r2SCAN+rVV10 predicts that TlNpSe$_{2}$Cl (P2$_{1}$/m) has an avg. Bader charge (Tl) of 0.65 e, an avg. Bader charge (Np) of 1.97 e, an avg. Bader charge (Se) of -0.99 e and an avg. Bader charge (Cl) of -0.66 e.